DFT results

Q: What does M05-2X give for brookite (TiO2) (+1.6% strain applied along the [001] axis)?
A: The theoretical E_gap is 7.37 eV.
In experiments on unstrained TiO2 (brookite, Pbca), the band gap is 3.0 eV.

Q: What does HISS give for MoNb2Si2 (P4/mbm)?
A: The theoretical E_gap is 0.00 eV.

Task: estimate the GW (G₀W₀@HSE06) result for ZnIn2ZrN4 (I-4) (on the lattice of ZnSc2ZrN4).
Answer: theoretical E_gap 2.72 eV

Task: estimate the GW (G₀W₀@r²SCAN) result for InGa3P2Sb2 (P-4m2).
Answer: theoretical E_gap 0.87 eV

Q: What does HSE03 give for BaCa2Y (P4/mmm)?
A: The theoretical E_gap is 0.00 eV.

Q: What does r²SCAN+D4 give for SiC (I212121) (-0.5% biaxial strain parallel to (001))?
A: The theoretical E_gap is 0.00 eV.
Experimentally, unstrained SiC (2H, P63mc) has a band gap of 3.3 eV (indirect).

Q: What does HSE06 give for YAgSn2S4 (P2/m) (uniaxial ε_[001] = +2%, ε_⊥ = 0)?
A: The theoretical E_gap is 1.21 eV.

Q: What does HSEsol give for TiIrCu (Cmcm) (at 5 GPa)?
A: The theoretical E_gap is 0.00 eV.

Q: What does HSE06 give for Al3N2P (Imm2) ((001) biaxial strain, ε_∥ = +1.6%, ε_⊥ = 0)?
A: The theoretical E_gap is 0.66 eV.

Q: What does PBEsol+D3 give for BeZn2SeTe2 (P3m1)?
A: The theoretical E_gap is 0.92 eV.

Task: estimate the rev-vdW-DF2 result for Mg3Hf2TiIr3Al3 (Imm2) (-0.75% biaxial strain parallel to (001)).
Answer: theoretical E_gap 0.93 eV

Task: estimate the HSE06 result for Ga2B4As3Sb3 (P3m1) (+1% biaxial strain in the (0001) plane).
Answer: theoretical E_gap 0.80 eV